Calculated properties

| Compound | Space group | Case | Theory | Result |
|---|---|---|---|---|
| ZnN₂F₂ | C2/m, no. 12 | pressure: 0.5 GPa | vdW-DF2 | lowest optical phonon at the zone centre (negative if imaginary) 59.83 cm⁻¹ |
| RuO₄ (ruthenium tetroxide) | I4̄2m, no. 121 | pressure: 3 GPa | HSE06+D3 | lowest optical phonon at the zone centre (negative if imaginary) 122.4 cm⁻¹ |
| BiIn2SbTe6 | Pm | -1.5% biaxial strain in the (001) plane | r2SCAN+D3(BJ) | lowest optical phonon at the zone centre (negative if imaginary) 34.07 cm⁻¹ |
| Al₃NiTi₂ | R3̄m, no. 166 | - | PET-OMat-S (machine-learned potential) | lowest optical phonon at the zone centre (negative if imaginary) 109.2 cm⁻¹ |
| Al₅CuTi₂ | Cmmm, no. 65 | - | PET-MAD-S 1.6 (machine-learned potential) | lowest optical phonon at the zone centre (negative if imaginary) 138.2 cm⁻¹ |
| PdPtLa₂P₂ | P6̄m2, no. 187 | (0001) plane strained biaxially by -2% | DFT-r2SCAN | lowest optical phonon at the zone centre (negative if imaginary) 36.34 cm⁻¹ |
| hcp cadmium | - | - | SOGGA | lowest optical phonon at the zone centre (negative if imaginary) 44.36 cm⁻¹ |
| SnSi₅ | I4̄m2, no. 119 | +3.6% uniaxial deformation along [110] | DFT-r2SCAN | lowest optical phonon at the zone centre (negative if imaginary) 93.12 cm⁻¹; mean lattice thermal conductivity at 300 K 46.47 W/(m K); lattice thermal conductivity across the c axis at 300 K 55.01 W/(m K); mean lattice thermal conductivity at 300 K with a single isotope of each element 50.88 W/(m K) |
| La3Y3Zn3AlIn2 | Imm2 | - | DFT-PBEsol | lowest optical phonon at the zone centre (negative if imaginary) 35.05 cm⁻¹ |
| Nb2AlC | R3m | - | PET-OMat-S (machine-learned potential) | lowest optical phonon at the zone centre (negative if imaginary) 176.3 cm⁻¹ |
| WMoAl2 | Pmmm | - | DFT (LDA) | lowest optical phonon at the zone centre (negative if imaginary) -113.3 cm⁻¹ |
| cubic rhenium trioxide | Pm3̄m, no. 221 | pressure: 12 GPa | DFT-PBEsol | lowest optical phonon at the zone centre (negative if imaginary) 368.5 cm⁻¹ |